DFT results

Task: estimate the PBEsol on HSE06 geometries result for the complex formed by aluminum-site calcium and aluminum-site zirconium (Ca_Al–Zr_Al) in alpha-Al2O3 [R-3c, rhombohedral] (charge +1, spin 1/2, about C1 symmetry, nucleus: O with 4 Al at 1.87 to 2.19 Å and 1 O at 2.12 Å, with the most spin).
Answer: isotropic part of the ¹⁷O hyperfine tensor -35.4 MHz, electron–nuclear dipolar coupling constant T for ¹⁷O (A∥ = A_iso + 2T) -64.1 MHz, ¹⁷O quadrupolar coupling constant C_Q -6.03 MHz and ∫(ρ↑ − ρ↓) dV over the atom's Voronoi cell 0.397 electrons